DFT results

- S8Ta2TiV (P2/m): r2SCAN+D3(BJ) net magnetization 0.16 μ_B/atom
- 1T-SiTe2 (P-3m1), -2.4% [1-100] uniaxial strain: DFT (LDA) cell volume per atom 26.0 Å3/atom
- Ba3O2P2Se6 (P-3m1), with the lattice vectors of Ba3P2O2S6: DFT (r2SCAN) mean nearest-neighbour distance 2.111 Å, first-shell ⟨d⟩ at the Se site 2.183 Å
- Cu5PtTaTi (Pmm2), -2.4% isotropic strain within the (001) plane: PET-MAD-S 1.6 (machine-learned potential) cell volume per atom 13.2 Å3/atom